{"formula": "Be2Hf", "sg": "P6/mmm", "xc": "HSE06", "density of states N(E) averaged over approximately EF ± 0.2 eV [states/eV per atom]": 0.397, "average Fermi velocity [10⁵ m/s]": 6.801}
{"formula": "MgZrAl", "case": "(10-10) film, about 14 Å thick (on the ordered crystal's own axes), with In for the outermost Al", "xc": "PBEsol", "remark": "doubtful: the average over energy may be far from the value at the Fermi level itself, and can even change the other way", "density of states N(E) averaged over approximately EF ± 0.2 eV [states/eV per atom]": 0.806}
{"formula": "ScCr2Ga4", "sg": "I4/mmm", "case": "(101) surface, 3.9 Å film", "xc": "PBEsol+SOC", "density of states N(E) averaged over approximately EF ± 0.2 eV [states/eV per atom]": 0.905, "highest spin moment of any atom [μB]": 0.059, "maximum on-site orbital magnetic moment (absolute value) [μB]": 0.001}
{"formula": "Zr2PdSi2", "sg": "Immm", "case": "(100) surface, 7.6 Å film", "xc": "SG4", "density of states N(E) averaged over approximately EF ± 0.2 eV [states/eV per atom]": 0.826}
{"formula": "TiRu3Al2", "case": "(010) slab, parent-cubic {110} orientation, thickness of about 13 Å, with replacement of the outermost aluminum by silver", "xc": "WC", "density of states N(E) averaged over approximately EF ± 0.2 eV [states/eV per atom]": 0.972}
{"formula": "Sc6S5", "sg": "C2/m", "case": "(110) facet, 5.2 Å slab", "xc": "HSE06", "density of states N(E) averaged over approximately EF ± 0.2 eV [states/eV per atom]": 0.511}
{"formula": "PdNi", "case": "(11-20) slab, approximately 8 Å thick, with Fe on the outermost Pd sites", "xc": "GAM", "density of states N(E) averaged over approximately EF ± 0.2 eV [states/eV per atom]": 1.215, "spin polarisation of the electronic states near the Fermi level [%]": -75.40, "highest spin moment of any atom [μB]": 3.310}
{"formula": "PdAu4Ag4", "sg": "I4/mmm", "case": "(110) facet, 12.2 Å slab", "xc": "MS0", "density of states N(E) averaged over approximately EF ± 0.2 eV [states/eV per atom]": 0.265}
{"formula": "RuWO5", "sg": "Pmma", "case": "(110) facet, 4.0 Å slab", "xc": "LDA", "density of states N(E) averaged over approximately EF ± 0.2 eV [states/eV per atom]": 0.412}
{"formula": "Sc2Ge", "sg": "P4/nmm", "case": "(100) facet, 10.1 Å slab", "xc": "v2-sregTM", "density of states N(E) averaged over approximately EF ± 0.2 eV [states/eV per atom]": 1.007}
{"formula": "FePt4Pd", "sg": "P4/mmm", "case": "(110) facet, 7.7 Å slab", "xc": "LDA", "density of states N(E) averaged over approximately EF ± 0.2 eV [states/eV per atom]": 1.412, "spin polarisation of the electronic states near the Fermi level [%]": 0.76, "highest spin moment of any atom [μB]": 3.020}
{"formula": "TiTa4Nb5", "sg": "P4/mmm", "case": "(101) facet, 9.6 Å slab", "xc": "HSE06", "remark": "doubtful", "density of states N(E) averaged over approximately EF ± 0.2 eV [states/eV per atom]": 0.867}
{"formula": "HfZrNb2Si2", "sg": "I4mm", "xc": "PBEsol", "density of states N(E) averaged over approximately EF ± 0.2 eV [states/eV per atom]": 0.459, "G_VRH [GPa]": 63.60, "Young's modulus (Voigt–Reuss–Hill average) [GPa]": 169.0, "c11 [GPa]": 207.3, "c12 [GPa]": 186.7, "c13 [GPa]": 87.61}
{"formula": "V5Ru2Fe", "sg": "I4/mmm", "case": "(100) facet, 10.3 Å slab", "xc": "r²SCAN", "density of states N(E) averaged over approximately EF ± 0.2 eV [states/eV per atom]": 0.863}
{"formula": "TaPtSe5", "sg": "Cmcm", "case": "sheet, 2 layers", "xc": "N12-SX", "density of states N(E) averaged over approximately EF ± 0.2 eV [states/eV per atom]": 0.148}
{"formula": "ZrPdIn2", "sg": "P4/mmm", "case": "(110) facet, 4.5 Å slab", "xc": "r²SCAN", "density of states N(E) averaged over approximately EF ± 0.2 eV [states/eV per atom]": 0.963}
{"formula": "Gd2Au2Sn", "sg": "P4/mbm", "xc": "HSE06", "density of states N(E) averaged over approximately EF ± 0.2 eV [states/eV per atom]": 0.364, "spin polarisation of the electronic states near the Fermi level [%]": -3.33, "highest spin moment of any atom [μB]": 7.121}
{"formula": "PtNi2Al3", "sg": "P-3m1", "case": "(10-10) facet, 10.8 Å slab", "xc": "TM", "density of states N(E) averaged over approximately EF ± 0.2 eV [states/eV per atom]": 0.501}
{"formula": "Ca2ZnGa6", "sg": "C2/m", "case": "(110) facet, 15.1 Å slab", "xc": "r2SCAN+D3(BJ)", "density of states N(E) averaged over approximately EF ± 0.2 eV [states/eV per atom]": 0.328}
{"formula": "CrB-type manganese monoboride", "case": "(100) facet, 4.4 Å slab", "xc": "r²SCAN", "density of states N(E) averaged over approximately EF ± 0.2 eV [states/eV per atom]": 0.610, "spin polarisation of the electronic states near the Fermi level [%]": -35.77, "highest spin moment of any atom [μB]": 3.388}
{"formula": "MgGa2Al2", "sg": "I4/mmm", "case": "(100) surface, 10.3 Å film", "xc": "rMS-RPBEl", "remark": "doubtful", "density of states N(E) averaged over approximately EF ± 0.2 eV [states/eV per atom]": 0.380}
{"formula": "Au5Ag6Ga", "sg": "Immm", "case": "(001) facet, 11.9 Å slab", "xc": "r2SCAN+SOC", "density of states N(E) averaged over approximately EF ± 0.2 eV [states/eV per atom]": 0.301}
{"formula": "Au5Zn2", "sg": "C2/c", "case": "(001) surface, 3.7 Å film", "xc": "HSE12", "density of states N(E) averaged over approximately EF ± 0.2 eV [states/eV per atom]": 0.203}
{"formula": "MoPAs", "sg": "C2/m", "case": "(110) facet, 8.9 Å slab", "xc": "HSE12", "density of states N(E) averaged over approximately EF ± 0.2 eV [states/eV per atom]": 0.299}